First-principles data

unpassivated clean InP(110) surface, reaction Si (adatom) + In (top layer) → Si (top layer) + In (adatom) (incorporation of an adatom), 1.47 nm² surface cell
functional: r2SCAN+rVV10
remark: not checked against measurements
incorporation energy (negative if favourable): -1.25 eV

unpassivated clean GaN(11-20) surface, reaction Be (adatom) + Ga (top layer) → Be (top layer) + Ga (adatom) (incorporation of an adatom), 1.14 nm² surface cell
functional: HSE06-D3(BJ)//r2SCAN+rVV10
remark: not checked against measurements
incorporation energy (negative if favourable): -1.87 eV

clean Si(001)-2×1 with −3.0% in-plane biaxial strain, reaction Al (adatom) + Si (top layer) → Al (top layer) + Si (adatom) (incorporation of an adatom), 2.22 nm² surface cell
functional: RPBE//r2SCAN+rVV10
remark: not checked against measurements; includes a rearrangement of the surface
incorporation energy (negative if favourable): 0.04 eV

unpassivated clean AlN(10-10) surface, reaction Ge (adatom) + Al (top layer) → Ge (top layer) + Al (adatom) (incorporation of an adatom), 1.23 nm² surface cell
functional: rev-vdW-DF2//r2SCAN+rVV10
remark: not checked against measurements
incorporation energy (negative if favourable): 1.16 eV

clean Si(001)-2×1, with its top layer of Sb, reaction Ga (adatom) + Sb (top layer) → Ga (top layer) + Sb (adatom) (incorporation of an adatom), 2.36 nm² supercell
functional: RPBE//r2SCAN+rVV10
remark: not checked against measurements
incorporation energy (negative if favourable): 0.08 eV

clean Si(001)-2×1 terminated by a monolayer of As, reaction Ga (adatom) + As (top layer) → Ga (top layer) + As (adatom) (incorporation of an adatom), 2.36 nm² surface cell
functional: HSE06-D3(BJ)//r2SCAN+rVV10
remark: not checked against measurements
incorporation energy (negative if favourable): -0.14 eV

clean Si(001)-2×1 terminated by a monolayer of Ge, reaction Al (adatom) + Ge (top layer) → Al (top layer) + Ge (adatom) (incorporation of an adatom), 2.36 nm² surface cell
functional: rev-vdW-DF2//r2SCAN+rVV10
remark: not checked against measurements; includes a rearrangement of the surface
incorporation energy (negative if favourable): 0.01 eV

clean Ge(001)-(2×1), reaction N (adatom) + Ge (top layer) → N (top layer) + Ge (adatom) (incorporation of an adatom), 2.56 nm² surface cell
functional: RPBE//r2SCAN+rVV10
remark: not checked against measurements; includes a rearrangement of the surface
incorporation energy (negative if favourable): -0.16 eV

clean Si(001)-2×1, with its top layer of Ge, reaction Sb (adatom) + Ge (top layer) → Sb (top layer) + Ge (adatom) (incorporation of an adatom), 2.36 nm² cell
functional: HSE06-D3(BJ)//r2SCAN+rVV10
remark: not checked against measurements
incorporation energy (negative if favourable): -0.32 eV

unpassivated clean GaN(10-10) surface, reaction Al (adatom) + Ga (top layer) → Al (top layer) + Ga (adatom) (incorporation of an adatom), 1.32 nm² surface cell
functional: r2SCAN+rVV10
remark: not checked against measurements
incorporation energy (negative if favourable): -1.68 eV

unpassivated clean GaN(10-10) surface, reaction Ge (adatom) + Ga (top layer) → Ge (top layer) + Ga (adatom) (incorporation of an adatom), 1.32 nm² surface cell
functional: HSE06-D3(BJ)//r2SCAN+rVV10
remark: not checked against measurements
incorporation energy (negative if favourable): -0.52 eV

clean Si(001)-2×1, strained by −1.5% in its plane, reaction P (adatom) + Si (top layer) → P (top layer) + Si (adatom) (incorporation of an adatom), 2.29 nm² cell
functional: rev-vdW-DF2//r2SCAN+rVV10
remark: not checked against measurements
incorporation energy (negative if favourable): -0.41 eV

unpassivated clean InN(11-20) surface, reaction Ga (adatom) + In (top layer) → Ga (top layer) + In (adatom) (incorporation of an adatom), 1.40 nm² surface cell
functional: r2SCAN+rVV10
remark: not checked against measurements; includes a rearrangement of the surface
incorporation energy (negative if favourable): -1.42 eV

clean Si(001)-2×1, with its top layer of As, reaction Si (adatom) + As (top layer) → Si (top layer) + As (adatom) (incorporation of an adatom), 2.36 nm² cell
functional: r2SCAN+rVV10
remark: not checked against measurements
incorporation energy (negative if favourable): -0.03 eV

clean Si(001)-2×1, with its top layer of Ge, reaction Pb (adatom) + Ge (top layer) → Pb (top layer) + Ge (adatom) (incorporation of an adatom), 2.36 nm² supercell
functional: HSE06-D3(BJ)//r2SCAN+rVV10
remark: not checked against measurements
incorporation energy (negative if favourable): 0.35 eV

clean AlN(10-10), reaction Zn (adatom) + Al (top layer) → Zn (top layer) + Al (adatom) (incorporation of an adatom), 1.23 nm² cell
functional: HSE06-D3(BJ)//r2SCAN+rVV10
remark: not checked against measurements
incorporation energy (negative if favourable): 1.53 eV

clean Si(001)-2×1, strained by −3.0% in its plane, reaction Ga (adatom) + Si (top layer) → Ga (top layer) + Si (adatom) (incorporation of an adatom), 2.22 nm² cell
functional: RPBE//r2SCAN+rVV10
remark: not checked against measurements
incorporation energy (negative if favourable): 0.43 eV

unpassivated clean GaN(10-10) surface, reaction Sc (adatom) + Ga (top layer) → Sc (top layer) + Ga (adatom) (incorporation of an adatom), 1.32 nm² surface cell
functional: RPBE//r2SCAN+rVV10
remark: not checked against measurements
incorporation energy (negative if favourable): -1.68 eV

clean Si(001)-(2×1), reaction Pb (adatom) + Si (top layer) → Pb (top layer) + Si (adatom) (incorporation of an adatom), 2.36 nm² surface cell
functional: r2SCAN+rVV10
remark: not checked against measurements
incorporation energy (negative if favourable): 0.30 eV